According to r2SCAN+rVV10, HfCl4 adsorbed on a full inhibitor layer of aniline (bound by aniline → C6H6N* + ½ H2; 3.9 per nm²), less one molecule per cell, on bare Cu(100) slab (supercell area of 1.01 nm²) (remark: the inhibitors move aside, over an unknown barrier) has a shortest distance from the molecule's Cl to the surface's Cu of 2.46 angstrom, a nearest-neighbor distance from the molecule's Hf to inhibitor N of 2.08 angstrom, a height of the precursor's Hf relative to the undisturbed layer's topmost non-H atom of -1.5 angstrom and a q_Bader of the adsorbed molecule of -0.16 e.